Pb3CdSSe3 (P4mm), +1% biaxial strain in the (001) plane, other dimensions held by DFT (r2SCAN) → average nearest-neighbor distance ⟨dNN⟩ 2.886 Å, shortest Cd–neighbor distance in the first coordination shell 2.715 Å, maximum distance from Cd to its first-shell neighbors 3.049 Å
O (P41212) by rVV10 (remark: doubtful) → average nearest-neighbor distance ⟨dNN⟩ 1.228 Å, lattice constant a 3.963 Å
Ti3S4Te2 (P-3m1), (0001) in-plane biaxial strain of -2.25%, no out-of-plane cell relaxation by r²SCAN+D3(BJ) → average nearest-neighbor distance ⟨dNN⟩ 2.475 Å, shortest Ti–neighbor distance in the first coordination shell 2.369 Å, maximum distance from Ti to its first-shell neighbors 2.426 Å
ZnSbSe2I (C2/m), in the CdSbSe2I lattice by hybrid DFT (HSE06) → average nearest-neighbor distance ⟨dNN⟩ 2.612 Å, mean distance d_avg of the 6 nearest atoms from the Zn site 2.827 Å
Ga4CaO7 (C2/c), +2.4% strain along [100], no Poisson relaxation by DFT (r2SCAN) → average nearest-neighbor distance ⟨dNN⟩ 1.882 Å, shortest Ca–neighbor distance in the first coordination shell 2.350 Å, maximum distance from Ca to its first-shell neighbors 2.409 Å
RhCaO (P4_2/mmc), in the CaRhN lattice by DFT (r2SCAN) → average nearest-neighbor distance ⟨dNN⟩ 2.097 Å, mean distance d_avg of the 2 nearest atoms from the O site 1.867 Å
Pt12CuMnTa2 (I4/mmm), (001) in-plane biaxial strain of +1%, no out-of-plane cell relaxation by DFT (PBEsol) → average nearest-neighbor distance ⟨dNN⟩ 2.752 Å, shortest Cu–neighbor distance in the first coordination shell 2.775 Å, maximum distance from Cu to its first-shell neighbors 2.800 Å
In2Te (Fmm2), strained +3.6% in shear between [100] and [010] by DFT (r2SCAN) → average nearest-neighbor distance ⟨dNN⟩ 3.086 Å, shortest In–neighbor distance in the first coordination shell 3.086 Å, maximum distance from In to its first-shell neighbors 3.241 Å